Computed values

crystal  space group  case  method  result
Ni5Al3  Cmmm  -  r²SCAN  longest Ni–X distance (X = first-shell neighbor) 2.950 angstrom
NbNi4Ga  C2/m  -1% biaxial strain in the (010) plane  r²SCAN  longest Ni–X distance (X = first-shell neighbor) 2.701 angstrom; strain along the (010) plane normal 1.486 %
Ag1 Co1 Ir1 Ni1  Pmm2  -0.5% uniaxial strain along [010]  r²SCAN  longest Ni–X distance (X = first-shell neighbor) 3.049 angstrom; mean lateral strain ε$_{lat}$ 0.160 %
MnP-type nickel monosilicide  Pnma  -1% uniaxial strain along [100]  r²SCAN  longest Ni–X distance (X = first-shell neighbor) 2.689 angstrom; mean lateral strain ε$_{lat}$ 0.339 %
Mo1 Ni1  Pmma  -  r²SCAN  longest Ni–X distance (X = first-shell neighbor) 2.740 angstrom
Cu4 Ga2 Ni1 Pt5  C2/m  at 4 GPa  r²SCAN  longest Ni–X distance (X = first-shell neighbor) 2.697 angstrom; dilatation ΔV/V -1.824 %
Nb8 Ni3 Ru1  C2/m  -2% biaxial strain in the (001) plane  r²SCAN  longest Ni–X distance (X = first-shell neighbor) 2.833 angstrom; strain along the (001) plane normal 2.247 %
Ni5 Ti1  Cmmm  -2% uniaxial strain along [001]  r²SCAN  longest Ni–X distance (X = first-shell neighbor) 2.541 angstrom; mean lateral strain ε$_{lat}$ 0.792 %